Calculated properties

clean Si(001)-2×1, with its top two layers of Ge, band of the As-H stretch of AsH2 bonded to Ge (2 modes per cell) at the reacting site after the step AsH3(g) → AsH2* + H* (at the two atoms of one dimer (bare Ge and bare Ge)), cell covering 2.4 square nanometres by rev-vdW-DF2 (remark: the product may have lower forms) => mean length of the stretching bonds 1.542 Å
amorphous In-Zn mixed oxide with a molar In-to-Zn ratio of 1:2, Zn atom (bonded to 4 O; 1.72 Å from the defect) at an O vacancy (charge +2; the missing O was bonded to 2 In and 2 Zn; nearest metals Zn at 1.7 Å, In at 2.2 Å, In at 2.3 Å, Zn at 2.9 Å and Zn at 3.2 Å) by HSE06 on r2SCAN geometries (remark: such values missed their lab check; a learned potential made the glass) => quadrupole coupling C_Q of ⁶⁷Zn -14.1 MHz
wurtzite AlN with Sr on 4.17% of the cation sites and Zr on 4.17% of the cation sites, stress-free, one quasi-random Al44Sr2Zr2N48 cell, uniform polarization reversal through the layered hexagonal structure by DFT (LDA) (remark: not checked against measurements) => switching barrier 199.3 meV per formula unit, energy of the reversed state relative to the start, with the dopants left in place 12.6 meV per formula unit, spontaneous polarization (half the charge switched along c) 128.9 μC/cm²
β-Ga2O3 (C2/m) with 8.33% Ta occupancy of the Ga sublattice (N_Ta = 3.2×10²¹ cm⁻³), neutral impurity under periodic boundary conditions, site surrounded by 6 O, site-symmetry group m (C_s), cell held at the undoped r2SCAN lattice, without spin-orbit coupling by HSE06 on r2SCAN geometries (remark: not checked against measurements; dopant states pin the Fermi level, so the carrier count is an estimate) => band velocity relative to the undoped band's (corrected for the array's band folding, conduction band, at the level that 0.5 electrons per dopant would reach) 0.99, spectral weight kept by the unfolded band (conduction band, at the level that 0.5 electrons per dopant would reach) 90 %, share of the band on Ta (conduction band, at the level that 0.5 electrons per dopant would reach) 4.9 %, share of the band on the replaced atom before doping (conduction band, at the level that 0.5 electrons per dopant would reach) 4.2 %
single interstitial Mn atom in a-InGaZnO4, averaged over the lowest-energy site in each cell by HSE06 on r2SCAN geometries (remark: not checked against measurements; a learned potential made the glass) => transition level above valence band (+4/+3) 0.65 eV
reaction SiH3Cl* → SiH2Cl* + H* on Si-terminated MnP-type RhSi(011) (axes b < a < c) precovered with 4.4 CH2CHCH2 per nm², 1.58 nm² of surface per periodic cell by rev-vdW-DF2 (remark: this method missed its lab check on clean surfaces' barriers; the layer rearranges into a higher form than its reference, and a lower one may exist; DFT didn't follow the whole path) => reverse activation barrier from the separately adsorbed products 1.52 eV, energy of the transition state relative to the gas-phase reactant 0.49 eV
SiI3N(CH3)2(a) → N(CH3)2(a) + SiI3(a) at the Si-terminated Mo5Si3(110) surface by harmonic transition-state theory on optB88-vdW//rev-vdW-DF2 (remark: the same calculation in rev-vdW-DF2 missed its lab check on barriers; the path may rise further; only an estimate, as no saddle converged) => log10 of the forward rate constant in s⁻¹ (200 °C) 11.8, log10 of the forward rate constant in s⁻¹ (300 °C) 11.8, log10 of the forward rate constant in s⁻¹ (400 °C) 11.8, log10 of the backward rate constant in s⁻¹ (300 °C, per site at unit coverages) -1.4, log10 of the reaction probability per collision from the gas (300 °C) 0.0
NiSi2 in Fm-3m, added Pt atom, having taken the site of one Ni, which it pushed off by PBEsol + defect scattering theory (remark: not checked against measurements; the real crystal may never be dilute in its defects; less reliable, as a host atom has left its site) => residual resistivity in the dilute limit 15.0 μΩ cm per at.%
amorphous In2O3, In atom (bonded to 5 O; 2.95 Å from the defect) at an O vacancy holding one H (charge +1; as H on metal; the missing O was bonded to 4 In; nearest metals In at 2.0 Å, In at 2.1 Å, In at 2.2 Å, In at 2.9 Å and In at 3.5 Å) by LAK on r2SCAN geometries (remark: such values missed their lab check, which had only other elements; a learned potential made the glass) => quadrupole coupling C_Q of ¹¹⁵In -358 MHz
clean CoSi2(111) with the surface stacking sequence Si/Co/Si, Cl atom (bonded to Si and Co of the surface; one of 2 alike) of reacted SnCl4 (split into Cl2Sn (on Co and Si) and 2 × Cl (on Co and Si)), at a coverage of 0.91/nm² by PBEsol ΔSCF on r2SCAN+rVV10 geometries (remark: not checked against measurements; other products may be lower) => core-level Cl 2p3/2 binding-energy shift (relative to Cl bonded to Sn in gaseous SnCl4, after adding the adsorbate-free surface's work function) -2.13 eV
wurtzite-type ZnO containing In at 8.33% of cation sites and charge-balancing cation vacancies at 4.17% of cation sites, zero pressure, one Zn42In4O48 SQS by r2SCAN+rVV10 => volume per cation site 23.85 Å³, c/a ratio 1.579, mean internal parameter u 0.3928
amorphous Ga-Zn oxide (Ga:Zn = 5:1), O atom (bonded to 2 Ga and 1 Zn; 3.73 Å from the defect) at interstitial H (charge -1; as a hydroxyl; nearest metals Ga at 2.3 Å, Ga at 2.6 Å, Ga at 2.7 Å, Zn at 3.0 Å and Ga at 3.2 Å) by DFT-r2SCAN (remark: such values missed their lab check; a learned potential made the glass; metals trap two of the electrons; includes a lasting rearrangement of the glass) => quadrupole coupling C_Q of ¹⁷O 6.06 MHz, field-gradient asymmetry η 0.33
thermal ALD of ScSi on Sc/Si-terminated ScSi(010) (axes c < a < b) from Sc(N(CH3)2)3, then SiCl4, then H2, doses: 10 Pa for 2 s then 100 Pa for 10 s then 100 Pa for 10 s, with 5 s purges by a mean-field microkinetic model on rev-vdW-DF2 (worse than guessing on published processes) (remark: this model missed its lab check; the model has no silicide that is richer in Si; growth from the precursor alone may be false; the model has no sink for the precursor's carbon, so any that stays limits growth; some by-products' volatility is assumed; saturation is unsure, as dense layers rebuild the surface; no growth of ScSi, with solid C favoured; that may be false, as this functional puts deposition too far uphill) => net Sc growth per cycle (200 °C) 0.00 atoms/nm²
trigonal V2N in P-31m, Fe replacing vanadium (Fe_V), chemical-potential range limited by precipitation of the pure elements or by vacancies forming spontaneously, without other compounds as competing phases by RPBE on r2SCAN geometries (remark: not checked against measurements) => solution energy (V-rich, Fe from bulk Fe) 1.64 eV, solution energy (N-rich, Fe from bulk Fe) 0.36 eV
hexagonal La2O3 in P-3m1, C on La's site, net spin 0 μB at charge -1 and 1 μB at charge -2, in a metastable form at charge -1 by HSE06 + one-dimensional multiphonon theory (remark: it has rearranged away from the named sites; one charge is never the lowest (negative U); the same atoms are lower as another defect; from an extrapolated curve; such values missed their lab check badly, and real capture can be far faster) => direct multiphonon capture cross-section at 300 K (electron capture at charge -1) 6.7e-16 cm², direct multiphonon capture cross-section at 150 K (electron capture at charge -1) 2.6e-16 cm², direct multiphonon capture cross-section at 450 K (electron capture at charge -1) 9.8e-16 cm², direct multiphonon capture coefficient at 300 K (electron capture at charge -1) 7.7e-09 cm³/s, activation energy of the capture cross-section near 300 K (electron capture at charge -1) 0.03 eV
corundum (Al2O3), complex of Hf replacing Al and an O vacancy (Hf_Al–V_O), most stable geometry for each charge state by DFT-r2SCAN (remark: not checked against measurements) => lowest principal value of the elastic dipole (positive if it expands the crystal) (charge +1, Fermi level at the valence band top) 7.7 eV, middle principal value of the elastic dipole (positive if it expands the crystal) (charge +1, Fermi level at the valence band top) 9.3 eV, highest principal value of the elastic dipole (positive if it expands the crystal) (charge +1, Fermi level at the valence band top) 13.5 eV